We ran HSE06 on K2Zn2Si8O19 [C2] and found that its electronic permittivity is 2.42, its refractive index is 1.55, its birefringence is 0.010, its reflectance below the gap is 0.047 and its electronic polarisability is 31.9 Å³ per formula unit.

We ran HSE06 on CaFe2O4-type strontium yttrium oxide and found that its electronic permittivity is 3.67, its refractive index is 1.92, its birefringence is 0.044, its reflectance below the gap is 0.099 and its electronic polarisability is 11.5 Å³ per formula unit.